Calculated properties

With HSE06 on r²SCAN geometries, we obtain for an In atom (bonded to 6 O at 2.09 to 2.35 Å) in low-density a-InGaZnO₄ model with ρ = 4.75 g·cm⁻³ (defect-free, melt-quenched sample 8) (remark: such values missed their lab check, which had only other elements; a learned potential made the glass) a ¹¹⁵In nuclear quadrupole coupling constant (C_Q) of -140 MHz.